DFT results

crystal; symmetry; case; method; result
Re2Pt2SnSb; #160; with the lattice vectors of Mn2Pt2SnSb; PBEsol; "average nearest-neighbour interatomic distance 2.598 Å; average of the 4 shortest interatomic distances from the Re site 2.669 Å"
PbCd5Se6; #156; +1.2% equibiaxial strain in (0001); HSE06@PBE; computed band gap Eg 1.28 eV